{"compound": "amorphous Al2O3 with 7.2 OH per nm²", "system": "reaction O-H* + MoO2(acac)2 → O-MoO2(acac)* + Hacac (MoO2(acac)2 = bis(acetylacetonato)dioxomolybdenum) at a full inhibitor layer of acetic acid (bound by AcOH + OH* → C2H3O2* + H2O; 5.4 per nm²), 1.11 nm² cell, gas at 10 Pa", "method": "transition-state theory on ωB97M-V//r²SCAN+rVV10", "remark": "not checked against measurements; one patch of a glass that a learned potential made; the inhibitors move aside, over an unknown barrier; the reference layer relaxed to a lower form; the slab has a lower form; with estimated vibrations", "log10 of the reverse rate constant in s⁻¹ at 250 °C": 3.3, "log10 of the reaction probability per surface collision at 250 °C": -25.2}
{"compound": "bare W(110)", "system": "reaction [C2H5O]* + MoF6 → F* + [C2H5O]MoF5* at a full inhibitor layer of ethanol (bound by EtOH → C2H5O* + ½ H2; 6.7 per nm²), less one molecule per cell,, 1.48 nm² cell, gas at 10 Pa", "method": "transition-state theory on rev-vdW-DF2//r²SCAN+rVV10", "remark": "not checked against measurements; each molecule is taken to wait as the bound ion; from a constrained structure, not a true saddle; other bonds change too; the reference layer relaxed to a lower form; the top is only an upper limit; the top may be a constrained point on the way into the layer; with estimated vibrations", "log10 of the reverse rate constant in s⁻¹ at 400 °C": -0.7, "log10 of the reaction probability per surface collision at 400 °C": -1.2}
{"compound": "amorphous MoO₃, OH coverage 4.1 nm⁻² (native MoOx model)", "system": "reaction O-H* + MoO2Cl2 → O-MoO2Cl* + HCl at a full inhibitor layer of pyridine (bound by pyridine → C5H4N* + H*; 2.0 per nm²), less one molecule per cell,, 1.46 nm² cell, gas at 10 Pa", "method": "transition-state theory on HSE06-D3(BJ)//r²SCAN+rVV10", "remark": "not checked against measurements; a lower path may exist; a structure isn't fully relaxed; from a constrained structure, not a true saddle; one patch of a glass that a learned potential made; the constraint may raise the top; with estimated vibrations", "log10 of the reverse rate constant in s⁻¹ at 400 °C": 4.0}
{"compound": "bare TiN(100)", "system": "reaction MoCl5 → MoCl4* + Cl* at a full inhibitor layer of octylphosphonic acid (bound by OctPO3H2 → PC8H18O3* + ½ H2; 5.0 per nm²), 1.78 nm² cell, gas at 10 Pa", "method": "transition-state theory on r²SCAN+rVV10", "remark": "not checked against measurements; a product has no bond to the surface, and might desorb; an unconfirmed saddle; with estimated vibrations", "log10 of the reverse rate constant in s⁻¹ at 400 °C": -0.5}
{"compound": "clean ruthenium (0001) surface", "system": "reaction Ni(dmap)2 → C10H23N2NiO2* + H* (by C-H scission; Ni(dmap)2 = bis(1-dimethylamino-2-propoxo)nickel), 1.57 nm² cell, gas at 10 Pa", "method": "transition-state theory on rev-vdW-DF2//r²SCAN+rVV10", "remark": "this method missed its lab check on sticking probabilities; its electronic state is in doubt; with estimated vibrations", "log10 of the reverse rate constant in s⁻¹ at 250 °C": 1.4, "log10 of the reaction probability per surface collision at 250 °C": 0.0}
{"compound": "clean copper (100) surface", "system": "reaction Ru(tmm)(CO)3 → Ru(tmm)(CO)2* + CO* (Ru(tmm)(CO)3 = tricarbonyl(trimethylenemethane)ruthenium), 1.01 nm² cell, gas at 10 Pa", "method": "transition-state theory on r²SCAN+rVV10", "remark": "this method missed its lab check on sticking probabilities; a higher saddle may lie on the way", "log10 of the reverse rate constant in s⁻¹ at 250 °C": 3.5}
{"compound": "amorphous WO₃ surface bearing 4.1 OH groups per square nanometer, a model of the native oxide on W metal", "system": "reaction C5H13O3Si* + H2 → C5H14O3Si + H* at a full inhibitor layer of trimethoxy(propyl)silane (bound by Si(nPr)(OMe)3 + H* → SiC5H13O2* + CH4O; 2.0 per nm²), 1.46 nm² cell, gas at 10 Pa", "method": "transition-state theory on r²SCAN+rVV10", "remark": "this method missed its lab check on layers' densities and losses; one patch of a glass that a learned potential made; the reference surface relaxed to a lower form", "log10 of the reverse rate constant in s⁻¹ at 250 °C": 7.9, "log10 of the reaction probability per surface collision at 250 °C": -22.8}
{"compound": "bare Mo(110)", "system": "reaction MoF6 → MoF4* + F* + F* at a full inhibitor layer of butanal (bound by butanal → C4H7O* + ½ H2; 5.9 per nm²), 1.54 nm² cell, gas at 10 Pa", "method": "transition-state theory on r²SCAN+rVV10", "remark": "not checked against measurements; each molecule is taken to wait as the bound ion; from a constrained structure, not a true saddle; the inhibitors move aside, over an unknown barrier; the top may be a constrained point on the way into the layer; with estimated vibrations", "log10 of the reverse rate constant in s⁻¹ at 400 °C": -9.5, "log10 of the reaction probability per surface collision at 400 °C": -4.3}
{"compound": "θ-TaN(0001), with a full layer of NH in the places of the next N", "system": "reaction N-H* + MoO2Cl2 → N-MoO2Cl* + HCl, 0.89 nm² cell, gas at 10 Pa", "method": "transition-state theory on rev-vdW-DF2//r²SCAN+rVV10", "remark": "this method missed its lab check on sticking probabilities; a structure isn't fully relaxed; its electronic state is in doubt; with estimated vibrations", "log10 of the reverse rate constant in s⁻¹ at 250 °C": -1.2}
{"compound": "amorphous HfO2 with 6.7 F per nm²", "system": "reaction Mo(CO)6 → Mo(CO)5* + CO, 1.19 nm² cell, gas at 10 Pa", "method": "transition-state theory on rev-vdW-DF2//r²SCAN+rVV10", "remark": "this method missed its lab check on sticking probabilities; one patch of a glass that a learned potential made; the slab has a lower form", "log10 of the reverse rate constant in s⁻¹ at 250 °C": 9.5, "log10 of the reaction probability per surface collision at 250 °C": -12.7}
{"compound": "amorphous SiO2 with 4.1 OH per nm²", "system": "reaction O-H* + Ta(NtBu)(NMe2)3 → O-Ta(NtBu)(NMe2)2* + HNMe2 (Ta(NtBu)(NMe2)3 = (tert-butylimido)tris(dimethylamido)tantalum) at a full inhibitor layer of (dimethylamino)trimethylsilane (bound by SiMe3(NMe2) + H* → SiC3H9* + C2H7N; 2.8 per nm²), less one molecule per cell,, 1.45 nm² cell, gas at 10 Pa", "method": "transition-state theory on HSE06-D3(BJ)//r²SCAN+rVV10", "remark": "not checked against measurements; includes a rearrangement of the surface; one patch of a glass that a learned potential made; the slab has a lower form; with estimated vibrations", "log10 of the reverse rate constant in s⁻¹ at 250 °C": 6.8, "log10 of the reaction probability per surface collision at 250 °C": -0.8}
{"compound": "clean C54-TiSi₂(001)", "system": "reaction C2H5O* + H2O → EtOH + OH* at a full inhibitor layer of ethanol (bound by EtOH → C2H5O* + H*; 5.1 per nm²), 1.57 nm² cell, gas at 10 Pa", "method": "transition-state theory on rev-vdW-DF2//r²SCAN+rVV10", "remark": "r2SCAN+rVV10 missed its lab check on layers' densities and losses; a barrierless path may exist; other bonds change too; the reference surface relaxed to a lower form; the saddle may be that of another motion; the slab has a lower form; the surface rearranged as it relaxed", "log10 of the reverse rate constant in s⁻¹ at 250 °C": 11.5}
{"compound": "pristine Si–Co–Si trilayer-terminated CoSi₂(111)", "system": "reaction Mo(CO)6 → Mo(CO)5* + CO*, 1.10 nm² cell, gas at 10 Pa", "method": "transition-state theory on r²SCAN+rVV10", "remark": "this method missed its lab check on sticking probabilities; a higher saddle may lie on the way; a lower, reacted state exists; other bonds change too", "log10 of the reverse rate constant in s⁻¹ at 250 °C": 2.0}
{"compound": "wz-CoO(0001) with 5.7 bridging OH nm⁻², as a model of the native oxide on cobalt", "system": "reaction C4H9S* + H2O → BuSH + OH* at a full inhibitor layer of butanethiol (bound by BuSH + OH* → C4H9S* + H2O; 5.7 per nm²), 1.40 nm² cell, gas at 10 Pa", "method": "transition-state theory on r²SCAN+rVV10", "remark": "this method missed its lab check on layers' densities and losses; may be too slow, as its settled product isn't used", "log10 of the reverse rate constant in s⁻¹ at 250 °C": 11.7, "Arrhenius activation energy for desorption of the gaseous product at 250 °C [eV]": 1.34, "log10(ν_des / s⁻¹) of the gaseous product at 250 °C": 18.8, "log10 of the rate coefficient for desorption of the gaseous product in s⁻¹ at 250 °C": 5.9, "log10 of the reaction probability per surface collision at 250 °C": -10.4}